## Y4CuAg3Sn2 (space group Cm)
HISS results
calculated electronic band gap: 0.0 eV